First-principles data

Li2MgAs2 (P31m) by r2SCAN+rVV10 => magnetic moment 0.00 μB per atom
Fe6CoRhPt (P-3m1), (11-20) face by r²SCAN => WF 4.83 eV